Computed values

DFT (r2SCAN) predicts that AgRhSr4 in C2/c has a mean Bader basin volume (Sr) of 28.2 Å³, a mean Bader basin volume (Rh) of 42.7 Å³ and a mean Bader basin volume (Ag) of 57.1 Å³.

r2SCAN+rVV10 predicts that Fr3H2Cl in P-3m1 has a field gradient Vzz (H) of -0.009 ×10²¹ V/m², a field gradient's asymmetry (H) of 0.00, a quadrupole coupling size (H) of 0.0006 MHz, a highest NQR line (H) of 0.0005 MHz, a field gradient Vzz (Cl) of 0.48 ×10²¹ V/m² and a field gradient's asymmetry (Cl) of 0.00.

DFT (r2SCAN) predicts that Sc2YLa in Fm-3m has an interband ε2 (3 eV) of 14 and an interband ε2 (5 eV) of 4.0.

r2SCAN+rVV10 gives C18H33N3O5 in P1 an elastic constant (C45) of 0.1 GPa, an elastic constant (C46) of -0.4 GPa and an elastic constant (C56) of 0.9 GPa.

DFT (r2SCAN) gives NiV2P3 in C2/m a largest spin moment within a sphere of 0.87 μB.

DFT (r2SCAN) predicts that Sn2AlBa8 in C2/m has an electrons per atom (filled shells, Ba 5p) of 6.0, a band centre from the Fermi level (filled shells, Ba 5p) of -14.66 eV, an electrons per atom (filled shells, Al 3p) of 3.4, a band centre from the Fermi level (filled shells, Al 3p) of -0.92 eV, an electrons per atom (filled shells, Sn 5s) of 1.7 and a band centre from the Fermi level (filled shells, Sn 5s) of -6.82 eV.

DFT (r2SCAN) predicts that Al2Fe9V in P4/mmm has a mean Bader charge (V) of 0.85 e, a mean Bader charge (Fe) of -0.43 e and a mean Bader charge (Al) of 1.50 e.

r2SCAN+U gives UOCl2 in Pbam a shear modulus of 17.2 GPa, a Young's modulus of 44.0 GPa, a Poisson ratio of 0.28, a density of 5.85 g/cm³, a hydrostatic bulk modulus of 30.3 GPa and a universal anisotropy index of 1.4.